Computed values

With r²SCAN+rVV10, we obtain for a full inhibitor layer of acetic acid (bound by AcOH + OH* → C2H3O2* + H2O) on amorphous Ta2O5 with 4.7 OH per nm² (1.27 nm² cell, 3.9 molecules per nm²) (remark: one patch of a glass that a learned potential made; some protons have moved; the slab has a lower form) an average O-Ta distance in the surface bonds of 2.11 Å, an average C-Ta distance in the surface bonds of 2.54 Å, a mean Q$_{Bader}$ of a molecule's largest adsorbed fragment of -0.51 e and a change in the surface-normal dipole moment per cell compared with the uninhibited surface, positive if its positive end is on the vacuum side of 0.08 e Å.